Calculated properties

W4Ru (space group I4/mmm, no. 139), cell parameters taken from W4Ag by HSE06 hybrid DFT => density of states within about 0.2 eV of the Fermi energy 0.771 states/eV per atom
YMoSi (space group P4/nmm) by GGA-PBEsol => density of states within about 0.2 eV of the Fermi energy 0.803 states/eV per atom, elastic tensor component C11 145.5 GPa, elastic tensor component C12 164.3 GPa, elastic tensor component C13 69.08 GPa, elastic tensor component C33 208.5 GPa, elastic tensor component C44 80.45 GPa